Simulation summary

[r2SCAN+U] FeMgF6 [P42nm]: maximum on-site magnetic moment = 3.34 Bohr magnetons, energy of the lowest non-ferromagnetic order relative to the ferromagnetic state = -1.1 meV per magnetic atom
[r2SCAN+U+rVV10] WMnZnBr7 [C2]: maximum on-site magnetic moment = 4.43 Bohr magnetons, magnetic polarization J = 0.00 T, energy of the lowest non-ferromagnetic order relative to the ferromagnetic state = -134.9 meV per magnetic atom
[DFT-r2SCAN] Be4OsCo [P321]: maximum on-site magnetic moment = 1.34 Bohr magnetons, magnetic polarization J = 0.10 T, absolute value of the spin polarization at EF = 16 %, energy of the lowest non-ferromagnetic order relative to the ferromagnetic state = -10 meV per magnetic atom
[r2SCAN+rVV10] TcCl4 [P2/c]: maximum on-site magnetic moment = 1.79 Bohr magnetons, magnetic polarization J = 0.00 T, energy of the lowest non-ferromagnetic order relative to the ferromagnetic state = -43 meV per magnetic atom
[r2SCAN+U] Y3CrO6 [R3]: maximum on-site magnetic moment = 2.48 Bohr magnetons, magnetic polarization J = 0.00 T, energy of the lowest non-ferromagnetic order relative to the ferromagnetic state = -1 meV per magnetic atom
[DFT-r2SCAN] Gd2CsF7 [Cmmm] (remark: the magnetic order is undecided): maximum on-site magnetic moment = 6.85 Bohr magnetons, magnetic polarization J = 0.87 T, energy of the lowest non-ferromagnetic order relative to the ferromagnetic state = 0.0 meV per magnetic atom
[DFT-r2SCAN] PtPd5Gd2 [P4/mmm]: maximum on-site magnetic moment = 7.02 Bohr magnetons, magnetic polarization J = 0.00 T, absolute value of the spin polarization at EF = 0.0 %
[DFT-PBE] CeOsZn11 [C2/m]: maximum on-site magnetic moment = 0.71 Bohr magnetons, magnetic polarization J = 0.00 T, absolute value of the spin polarization at EF = 0.0 %, energy of the lowest non-ferromagnetic order relative to the ferromagnetic state = -4 meV per magnetic atom